r2SCAN meta-GGA gives the (110) surface of BaTe2O6 (Cmcm) (ending in O (out of BaO) over Te, 2 O, Ba (out of BaO) and 2 O, from the bulk band edges) an electron affinity (EA) of 3.47 eV.
r2SCAN meta-GGA gives the (011) surface plane of β-calcium metaphosphate (O-terminated, with O (out of CaO), Ca, Ca (out of CaO), PO3, 2 O, P and 3 O beneath, from the bulk band edges) an electron affinity (EA) of 1.57 eV.
r²SCAN+rVV10 predicts that the (170) surface of ZrS3 (Cmcm) (ending in S over S, Zr, S, S, S, S, Zr, S and Zr, from the bulk band edges) has an electron affinity (EA) of 4.75 eV.
r2SCAN meta-GGA predicts that the (100) surface of BaLaMgRuO6 (I-4) (ending in half a plane of O over half a plane of O and BaLaMgRuO2, from the bulk band edges) has an electron affinity (EA) of 4.36 eV.
r2SCAN meta-GGA predicts that the (110) surface plane of A-site-ordered perovskite calcium copper titanium oxide (terminated by 2 O, with O beneath, from the bulk band edges) has an electron affinity (EA) of 5.10 eV.
r2SCAN meta-GGA gives the (001) surface plane of IrGa3 (P4_2/mnm, tetragonal) (Ga-terminated, with half a layer of Ga and IrGa beneath, from the bulk band edges) an electron affinity (EA) of 4.09 eV.
HSE06 hybrid DFT gives the (100) surface plane of NiMn4O8 (C2/m, monoclinic) (terminated by 2 O, with Mn beneath, from the bulk band edges) an electron affinity (EA) of 4.62 eV.
HSE06 hybrid DFT gives the (010) surface plane of praseodymium metaphosphate (C222_1, orthorhombic) (terminated by 2 O, with 2 P beneath, from the bulk band edges) (remark: 4f levels left out) an electron affinity (EA) of 3.84 eV.
HSE06 hybrid DFT predicts that the (100) surface plane of Cs2NaMnF6 (C2/m, monoclinic) (Cs-terminated, with F and Cs beneath, from the bulk band edges) has an electron affinity (EA) of 2.27 eV.
HSE06 hybrid DFT predicts that the (001) surface plane of ordered Hf0.75Ti0.25O2 (I-42m, tetragonal) (terminated by 2 O, with HfTi beneath, from the bulk band edges) has an electron affinity (EA) of 3.62 eV.
r2SCAN meta-GGA predicts that the (010) surface plane of CaZnO2 (Pna2_1, orthorhombic) (O-terminated, with CaZn, O, O and CaZnO beneath, from the bulk band edges) has an electron affinity (EA) of 2.21 eV.
HSE06 hybrid DFT predicts that the (001) surface plane of lanarkite-type lead oxymolybdate (O-terminated, with Mo beneath, from the bulk band edges) has an electron affinity (EA) of 3.98 eV.
r2SCAN meta-GGA predicts that the (111) surface plane of dibismuth tricarbonate (I2_13, cubic) (terminated by 3 O, with 3 O and BiC3O3 beneath, from the bulk band edges) has an electron affinity (EA) of 3.16 eV.
HSE06 hybrid DFT predicts that the (11-20) surface plane of K6CoSe4 (P6_3mc, hexagonal) (K-terminated, with KSe beneath, from the bulk band edges) has an electron affinity (EA) of 0.64 eV.
r²SCAN+U predicts that the (010) surface of Zn2WO4 (C2/c) (ending in 2 O over 2 Zn, from the bulk band edges) has an electron affinity (EA) of 4.27 eV.
r2SCAN meta-GGA gives the (101) surface plane of SrSmCuS3 (Pnma, orthorhombic) (Cu-terminated, with half a layer of S and S beneath, from the bulk band edges) (remark: 4f levels left out) an electron affinity (EA) of 4.24 eV.
HSE06 hybrid DFT predicts that the (110) surface plane of MgGa2V3O8 (C2/m, monoclinic) (V-terminated, with Ga beneath, from the bulk band edges) has an electron affinity (EA) of 3.03 eV.
r²SCAN+U predicts that the (001) surface of Mn3O4 (I41/amd) (ending in half a plane of Mn over Mn2O4, from the bulk band edges) has an electron affinity (EA) of 3.95 eV.
HSE06 hybrid DFT gives the (130) surface plane of tin(II) oxide (Pmn2_1, orthorhombic) (terminated by O (out of SnO), with Sn (out of SnO) and SnO beneath, from the bulk band edges) an electron affinity (EA) of 3.25 eV. When SnO (P4/nmm) is measured, the electron affinity is 3.8 eV (printed film about 4 nm thick, UPS).
r2SCAN meta-GGA predicts that the (112) surface of T-YTaO4 (I41/a) (ending in O over 2 O, from the bulk band edges) has an electron affinity (EA) of 2.88 eV.
HSE06 hybrid DFT predicts that the (10-10) surface plane of BiCoSeO6 (P-31c, trigonal) (terminated by half a layer of Bi2O4, with CoSe beneath, from the bulk band edges) has an electron affinity (EA) of 4.07 eV.
HSE06 hybrid DFT predicts that the (031) surface plane of ordered Ge0.3125Si0.6875 (P1, triclinic) (Ge5Si11-terminated, with Ge5Si11 beneath, from the bulk band edges) has an electron affinity (EA) of 4.06 eV.
HSE06 hybrid DFT gives the (211) surface plane of type-I clathrate elemental silicon (terminated by half a layer of Si, with Si, Si, 3 Si and 2 Si beneath, from the bulk band edges) an electron affinity (EA) of 3.87 eV. Experiment gives Si (cubic, Fd-3m) an electron affinity of 4.01 eV.
r²SCAN+rVV10 gives the (101) surface of L-SbOF (Pnma) (ending in F over Sb, from the bulk band edges) an electron affinity (EA) of 2.16 eV.
HSE06 hybrid DFT predicts that the (1110) surface plane of ordered Mg0.2Hg0.8S (I-4m2, tetragonal) (MgHg4S5-terminated, with MgHg4S5 beneath, from the bulk band edges) has an electron affinity (EA) of 5.24 eV.
HSE06 hybrid DFT predicts that the (001) surface plane of Ba2Bi2O2S3 (C2/m, monoclinic) (terminated by half a layer of S, with Bi beneath, from the bulk band edges) has an electron affinity (EA) of 3.20 eV.
r²SCAN+rVV10 predicts that the (001) surface plane of Rb2AgCl3 (Pnma, orthorhombic) (Rb-terminated, with Cl beneath, from the bulk band edges) has an electron affinity (EA) of 1.92 eV.
r2SCAN meta-GGA predicts that the (01-12) surface plane of Cu2NiMn3O8 (R-3m, rhombohedral) (Cu-terminated, with Mn2O4 beneath, from the bulk band edges) has an electron affinity (EA) of 4.57 eV.
r²SCAN+rVV10 gives the (101) surface of TiSnS3 (Pnma) (ending in Sn over S and S, from the bulk band edges) an electron affinity (EA) of 4.48 eV.
HSE06 hybrid DFT gives the (001) surface of B4C (Cm) (ending in 2 B over BC, from the bulk band edges) an electron affinity (EA) of 2.46 eV.
r²SCAN+rVV10 gives the (010) surface plane of ramanite-(Rb) (RbB5O6(OH)4·2H2O) (H-terminated, with H beneath, from the bulk band edges) an electron affinity (EA) of 0.75 eV.
HSE06 hybrid DFT predicts that the (210) surface plane of ordered In0.25Ga0.75As (P-43m, cubic) (terminated by half a layer of Ga, with As, Ga (out of InGa) and As beneath, from the bulk band edges) has an electron affinity (EA) of 3.99 eV.